Computed values

crystal	space group	case	theory	Hill shear modulus [GPa]	modulus of elasticity (Hill average) [GPa]	Hill-averaged Poisson ratio	polycrystalline longitudinal elastic wave velocity v_l [km/s]	aggregate shear-wave velocity V_S [km/s]	Θ_D (elastic) [K]
BGaO₈P₂	P4̄, No. 81	m/n superlattice, m = 1, n = 1	SevenNet-0+D3(BJ) (machine-learned potential)	33.15	78.71	0.187	5.323	3.302	469.4